Calculated properties

According to DFT-HSE06, S on O's site next to S on O's site in monoclinic HfO2 in P21/c (charge -1, spin 1/2, on the O site with 3 Hf at a mean 2.08 Å and the O site with 3 Hf at a mean 2.08 Å, about C1 symmetry, nucleus: Hf with 7 O at 2.04 to 2.28 Å, 3.35 Å from the atom with the most spin) has a net spin on the atom (in its Voronoi cell) of 0.058 electrons, a net p spin on the atom (in its PAW sphere) of 0.001 electrons and a net d spin on the atom (in its PAW sphere) of 0.045 electrons.
According to PBEsol on HSE06 geometries, a S–N defect pair (SSi–NSi) in diamond cubic Si (charge 0, spin 1/2, about C3v symmetry, nucleus: Si with 1 N at 1.83 Å and 3 Si at 2.36 to 2.42 Å, 4.58 Å from the atom with the most spin, mean of 3 alike) (remark: the cell is far too small for this state; sensitive to the k-mesh) has a net spin on the atom (in its Voronoi cell) of 0.019 electrons.